DFT (LDA) run on Rb2GeS3 (C2/m), substitutional Br on the S site (site 1 of 3), 16.7% Br doping (remark: doubtful) finished: cell spin magnetic moment = 0.004 μ_B, largest local spin magnetic moment μ_spin = 0.001 μ_B
DFT-PBE run on AgCuBr2 (R3m), substitutional Hg on the Ag site, 1 in every 7 substituted finished: cell spin magnetic moment = 0.923 μ_B, largest local spin magnetic moment μ_spin = 0.122 μ_B